- a free-standing (100) film of 8 cation layers cut from monoclinic (P21/c) ZrO2, bare: one-shot HSE06 on r2SCAN+rVV10 orbitals and geometries (remark: this method missed its lab check; the k-mesh can miss a band edge) depth of the bulk valence band maximum below the average of the two surface vacuum levels 8.50 eV
- amorphous indium gallium zinc oxide with an atomic ratio of In:Ga:Zn = 10:1:1, In atom (bonded to 6 O; 3.27 Å from the defect) at interstitial H (charge +1; as a hydroxyl; nearest metals In at 2.6 Å, In at 2.7 Å, In at 2.7 Å, Ga at 2.9 Å and In at 3.0 Å): HSE06 on r2SCAN geometries (remark: such values missed their lab check, which had only other elements; a learned potential made the glass) ¹¹⁵In nuclear quadrupole coupling constant (C_Q) 234 MHz
- perovskite SrTiO3 with 1 Ti for Sr and 1 Sr vacancy in 4 formula units, lowest arrangement found, stress-free, space group P1: r2SCAN+rVV10 (remark: not checked against measurements) Ti effective coordination number 4.7, largest deviation of Ti from its ideal lattice site 1.43 Å, largest deviation of O from its ideal lattice site 1.11 Å
- gas-phase reaction HfBr4 + H2S → HfBr3(SH) + HBr: transition-state theory on r2SCAN-D4//PBE0-D3(BJ) (remark: not checked against measurements; the saddle lies below the separated products; the barrier from the reactants' complex may be much higher) decadic logarithm of the rate per molecule (s⁻¹) at T = 200 °C with 100 Pa of the co-reactant -3.3, decadic logarithm of the rate per molecule (s⁻¹) at T = 300 °C with 100 Pa of the co-reactant -2.1, decadic logarithm of the rate per molecule (s⁻¹) at T = 400 °C with 100 Pa of the co-reactant -1.3
- a free-standing (110) film of 4 cation layers cut from rutile (P42/mnm) TiO2, 2×1 cell, with 5 H2O taken up on each face per 38 Å² cell: r2SCAN+rVV10 (remark: not checked against measurements) effective coordination number (ECN) in cation layer 1 from the surface, top and bottom averaged 5.8, effective coordination number (ECN) in cation layer 2 from the surface, top and bottom averaged 5.9
- BaTiO3 perovskite (1 Ti_Ba + 1 Ba vacancy per 8 f.u.), Pm-symmetry configuration, lowest in energy of those found, stress σ = 0, pseudocubic directions with c ≥ b ≥ a: DFT (LDA) (remark: the same calculation in PBEsol on the r2SCAN+rVV10 structure missed its lab check) optical relative permittivity parallel to a 5.96, high-frequency relative permittivity ε∞ in the b direction 5.99, clamped-ion dielectric constant in the c direction 5.22
- amorphous indium gallium zinc oxide with an atomic ratio of In:Ga:Zn = 2:2:1, In atom (bonded to 5 O at 2.02 to 2.46 Å), defect-free, melt-quenched sample 5: LAK on r2SCAN geometries (remark: such values missed their lab check, which had only other elements; a learned potential made the glass; the sign means little, as η is near 1) ¹¹⁵In nuclear quadrupole coupling constant (C_Q) -212 MHz
- Ge-terminated Si(001)-(2×1), clean apart from the reaction site, with Ge as the top atomic layer, reaction BH* → B* + H* (decomposition of an adsorbed fragment; the group's H moves to a surface Ge atom that is two bonds from its site) bridging the two atoms of one dimer (Ge and Ge), 2.36 nm² simulation cell: r2SCAN+rVV10 zero-point energy correction to the activation energy -0.11 eV
- bare TiN(100) slab, reaction SiMe3(NHSiMe3) → hmds* + H* (by N-H scission, with the H going to the surface's N; SiMe3(NHSiMe3) = hexamethyldisilazane), in-plane cell area 1.16 nm², pressure of the gas 10 Pa: transition-state theory on r2SCAN+rVV10 (remark: this method missed its lab check on sticking probabilities; the product can fall back, so it assumes a further step that takes 1 s; with estimated vibrations) log10 of the net rate per site in s⁻¹ at 150 °C, for this reaction in the absence of competing ones -8.3, log10 of the net rate per site in s⁻¹ at 250 °C, for this reaction in the absence of competing ones -9.3, log10 of the net rate per site in s⁻¹ at 350 °C, for this reaction in the absence of competing ones -10.0, log10 of the net rate per site in s⁻¹ at 450 °C, for this reaction in the absence of competing ones -10.4
- Mo5Si3 (I4/mcm), off-center N on Mo's site, the 16k Mo site: r2SCAN + defect scattering theory (remark: not checked against measurements; another form has nearly the same energy) direction-averaged residual resistivity per atomic percent in the dilute limit 54.0 μΩ cm per at.%, dilute-limit defect resistivity per at.% for current along a 50.0 μΩ cm per at.%, residual resistivity increase per at.% of defects along [001], dilute limit 61.9 μΩ cm per at.%
- amorphous indium gallium zinc oxide with an atomic ratio of In:Ga:Zn = 2:1:3, Zn atom (bonded to 3 O; to 4 O without the defect; 2.66 Å from the defect) at an O vacancy (charge 0; the missing O was bonded to 2 In, 1 Ga and 1 Zn; nearest metals Ga at 1.7 Å, In at 2.1 Å, In at 2.4 Å, Zn at 2.7 Å and Zn at 2.9 Å): DFT (r2SCAN) (remark: not checked against measurements; a learned potential made the glass; it may ionize in a larger cell; with the core hole its sign may differ) initial-state chemical shift of the Zn 1s binding energy from its mean in the defect-free film 0.98 eV, initial-state ΔBE(Zn 1s) vs. the same atom without the defect 0.57 eV
- In2O3 (space group Ia-3) with 6.25% of the In atoms replaced by Zr (1.9×10²¹ cm⁻³), neutral dopants periodically arranged on sites of symmetry 2 with 6-fold oxygen coordination, undoped lattice constants from r2SCAN, SOC omitted: DFT (r2SCAN) (remark: not checked against measurements; another form is close in energy, and other methods may prefer it) Fermi level position with respect to the conduction band edge (EF − Ec) 1.566 eV
- rearranged F-bearing amorphous HfO2 surface at an adsorbed HF coverage of 5.0 nm⁻², in-plane supercell area: 1.20 nm2: r2SCAN+rVV10 (remark: a rebuilt layer, which a real surface needn't reach; from a provisional projection; one patch of a glass that a learned potential made) ⟨ICOHP⟩ of H–O bonds, added H bound to 1 O -9.10 eV, ICOBI-derived mean bond order of H–O bonds formed by added H having 1 O in the first coordination shell 0.73
- substitutional Ti on the Ta site in amorphous Ta36Si14N50, averaged over the different sites: RPBE on r2SCAN geometries (remark: not checked against measurements; a learned potential made the glass; only 1 site gave a value; sites were chosen for an easy hop of the host's atom) energy gained on bringing a Ta vacancy from far away to a neighbouring site -0.24 eV, hopping barrier to a neighbouring vacant Ta site 0.62 eV, ΔQ relative to Ta self-diffusion (ΔEm − Eb, vacancy mechanism, Eb > 0 for attraction) -0.16 eV
- bare Cu2O(111), ordered monolayer of the thiol C11H25NS (R-SH → RS* + H*, R = 11-aminoundecyl, H* on a surface anion), 4.84 molecules per nm², 3 per cell: optB88-vdW on rev-vdW-DF2 geometries (remark: this kind of calculation missed its lab check; such changes were mostly too negative; a non-stoichiometric surface may be more stable; the molecules pull a cation off the surface, and may etch it) work function shift ΔΦ on coating (vacuum-level step, excluding band bending) -1.59 eV
- amorphous indium gallium zinc oxide with an atomic ratio of In:Ga:Zn = 5:1:6, Zn atom (bonded to 4 O at 1.95 to 2.09 Å), defect-free, melt-quenched sample 1: HSE06 on r2SCAN geometries (remark: such values missed their lab check; a learned potential made the glass) ⁶⁷Zn quadrupole coupling constant (C_Q) 22.0 MHz
- antipolar orthorhombic (Pbca) HfO2 with Al on 12.5% of the cation sites and compensating vacancies on 3.12% of the O sites, with the dopants filling adjacent cation planes in turn, normal to the polar phase's c axis, Hf28Al4O62 supercell, zero stress: DFT (r2SCAN) (remark: not checked against measurements) ΔE relative to the polar Pca2_1 phase 20.2 meV per formula unit
- amorphous indium gallium zinc oxide with an atomic ratio of In:Ga:Zn = 3:1:2, In atom (bonded to 5 O at 2.08 to 2.25 Å), defect-free, melt-quenched sample 1: DFT (r2SCAN) (remark: such values missed their lab check, which had only other elements; a learned potential made the glass) ¹¹⁵In nuclear quadrupole coupling constant (C_Q) -134 MHz, quadrupolar asymmetry 0.57
- amorphous InGaO_x (In/Ga = 1/1), O atom (neighbours Ga at 1.87 Å (which has 3 O), Ga at 1.94 Å (4 O), In at 2.04 Å (4 O); 2.58 Å from the defect) at an O vacancy (charge +1; the missing O was bonded to 1 In and 2 Ga; nearest metals Ga at 1.8 Å, Ga at 1.9 Å, In at 2.3 Å, In at 3.5 Å and Ga at 3.6 Å): DFT (r2SCAN) (remark: a learned potential made the glass; this form is never the stable one in HSE06) site-projected s spin magnetisation (PAW sphere) 0.006 electrons, p component of the local spin magnetization in the PAW sphere 0.058 electrons
- Sr5Al9 (R-3m), r2SCAN-optimized geometry: LAK + Boltzmann transport with a constant mean free path (remark: not checked against measurements) three-axis-averaged transverse orbital Δρ/ρ(0) at Bℓ = 100 T nm (ℓ the mean free path) 3.8 %, three-axis-averaged transverse orbital Δρ/ρ(0) at Bℓ = 1000 T nm (ℓ the mean free path) 110 %, relative resistivity change from orbital motion in a longitudinal magnetic field, averaged over three axes at Bℓ = 100 T nm 2.1 %, relative resistivity change from orbital motion in a longitudinal magnetic field, averaged over three axes at Bℓ = 1000 T nm 31 %
- the gas-phase dissociative ionization e⁻ + SnCl2(OMe2) → SnCl(OMe2) + Cl⁺ + 2 e⁻: B2GP-PLYP-D3(BJ)//ωB97X-D3(BJ) (remark: not checked against measurements) thermochemical threshold at 0 K 16.98 eV
- amorphous InGaZnO4 cooled from the melt at 3 K/ps, O atom (bonded to 2 In, 1 Ga and 1 Zn; 2.98 Å from the defect) at an O vacancy holding one H (charge +1; as H on metal; the missing O was bonded to 1 In, 1 Ga and 1 Zn; nearest metals In at 1.7 Å, Ga at 2.1 Å, Zn at 2.2 Å, Zn at 2.8 Å and Ga at 3.0 Å): DFT (r2SCAN) (remark: not checked against measurements; a learned potential made the glass; without the cell's charged background, about 0.2 eV higher per unit of positive charge; with the core hole its sign may differ) initial-state chemical shift of the O 1s binding energy from its mean in the defect-free film -0.10 eV, initial-state ΔBE(O 1s) vs. the same atom without the defect -0.03 eV
- OsAl (Pm-3m), substitutional Cl impurity at the Al site: DFT-PBEsol (remark: not checked against measurements) relative formation energy of Cl (most stable site = 0) under extreme Os-rich conditions, at which a native defect forms at no energy cost 0.00 eV, relative formation energy of Cl (most stable site = 0) under extreme Al-rich conditions, at which a native defect forms at no energy cost 1.82 eV, formation energy above that of the most favorable Cl site, for chemical potentials at the middle of their allowed range 0.75 eV
- the aqueous cleavage of the Si-O bond of Si(OH)F2-OSiH3 (a cluster model of SiO2) by NH2O⁻, 3 further explicit waters, etchant at 1 mol/L, associative path: r2SCAN-D4/SMD//B3LYP-D4 (remark: this method missed its lab check) maximum Gibbs energy rise from the reactants or any minimum to a later transition state at 25 °C 66.1 kJ/mol, log10 of the pseudo-first-order Eyring rate constant per bond in s⁻¹ at 25 °C and 1 mol/L etchant 1.2
- N substituting for one Ni atom at a depth of 4.3 Å in Al-terminated NiAl(100), N shifts off the site during geometry optimization: RPBE on rescaled rev-vdW-DF2 geometries (remark: the same calculation in rev-vdW-DF2 missed its lab check on pure metals; the clean slab may be magnetic) substitutional formation energy E_f (μ_N from gaseous NH3 minus 3/2 H2, μ_Ni from ferromagnetic solid Ni) 2.62 eV
- Ru(OH)F4* → RuF4* + OH* on Ru(0001): RPBE//rev-vdW-DF2 (remark: this method puts whole depositions too far uphill) reaction energy for separately adsorbed reactants and products -0.01 eV
- one He atom on free-standing monolayer 1H-WS2 with two S vacancies, one in each face and as close as they can be: transition-state theory on RPBE-D3(0) on r2SCAN+rVV10 geometries (remark: not checked against measurements; bonds of the sheet break open; rough, by a factor of ten or more; no tunnelling) log10(rate/s⁻¹) for single-pore barrier crossing from the gas (p = 1 bar, T = 25 °C) -77.7, log10(rate/s⁻¹) for single-pore barrier crossing from the gas (p = 1 bar, T = 400 °C) -30.7
- SiO2 on Si0.75Ge0.25(001) strained to Si, Si dangling bond (backed by two Si and one Ge, a model of the Pb1 centre) near the interface, 1.0 Å into the Si0.75Ge0.25 from interface 1, total charge 0, reaction: Si-H + HF → Si-F + H2: RPBE (remark: one path at one site in one model; the reactants have a lower arrangement; the products have a lower arrangement; not checked against measurements) reaction energy 0.18 eV
- adsorbate-free Ir (111) facet, B atom (in B2H3; bonded to 2 H and B, and to 2 Ir of the surface; one of 2 alike) of reacted B2H6 (split into B2H3 (on Ir) and 3 × H (on Ir)), surface coverage 0.98 nm⁻²: r2SCAN ΔSCF on r2SCAN+rVV10 geometries (remark: not checked against measurements; other products may be lower) B 1s core-level shift (CLS) referenced to B with 4 H and one B as neighbors in the free B2H6 molecule, with the surface's pre-adsorption work function added -2.64 eV, ΔBE_initial(B 1s) vs B bonded to 4 H and B in gas-phase B2H6 (adsorbate-free surface WF added) 1.23 eV, B 1s binding-energy shift due to final-state screening (relative to B with bonds to 4 H and B in B2H6 vapour, after adding the adsorbate-free surface's work function) -3.87 eV
- W substituting for one Co atom at a depth of 4.3 Å in Co/Si-terminated CoSi(100): BEEF-vdW on rescaled rev-vdW-DF2 geometries (remark: the same calculation in rev-vdW-DF2 missed its lab check on pure metals; the clean slab may be magnetic) W_Co defect formation energy (μ_W from solid W, μ_Co from ferromagnetic bulk Co) 2.36 eV
- the gas-phase reaction Ru(allyl)2(CO)2 + H2 → Ru(allyl)H(CO)2 + propene: ωB97M(2)//PBE0-D3(BJ) (remark: not checked against measurements; oxidative addition wasn't searched) one-step barrier height in enthalpy at 298 K with respect to the free reactants 124.3 kJ/mol
- Re adatom on a free-standing 1H-MoS2 monolayer with two neighbouring V_S2 column vacancies, top and bottom S missing in each: rev-vdW-DF2 on r2SCAN+rVV10 geometries (remark: not checked against measurements; leaving the opening costs more) through-sheet diffusion barrier from the deepest site 1.86 eV